Al3InSb3N (space group R3m) by MACE-MPA-0 (machine-learned potential) → bulk modulus B 63 GPa
Zn<sub>2</sub>ScGa<sub>3</sub>O<sub>8</sub> (space group R-3m) by PBE → bulk modulus B 160 GPa
Sc3In2AlN6 (space group C2/m) by LDA → bulk modulus B 219 GPa
PbAs<sub>2</sub>O<sub>6</sub> (space group P-31m) by r2SCAN → bulk modulus B 131 GPa
Zr2TaTiSi8 (space group Cm) by MACE-MPA-0 (machine-learned potential) → bulk modulus B 153 GPa
CdZnSn<sub>2</sub>O<sub>6</sub> (space group R3) by MACE-MPA-0 (machine-learned potential) → bulk modulus B 129 GPa
CoIr<sub>3</sub> (space group Pm-3m) by PBEsol → bulk modulus B 362 GPa
LiGaGe (space group F-43m) by PET-OMat-S (machine-learned potential) → bulk modulus B 48 GPa
Ge<sub>3</sub>Si<sub>3</sub>N<sub>8</sub> (space group R-3m) by PBE → bulk modulus B 255 GPa
Co2NiAg (space group P3m1) by EAM (force field) → bulk modulus B 142 GPa
Ta<sub>2</sub>W<sub>2</sub>CN<sub>3</sub> (space group P3m1) by PBEsol → bulk modulus B 379 GPa
InGaNAs (space group P3m1) by PET-MAD-S 1.6 (machine-learned potential) → bulk modulus B 90 GPa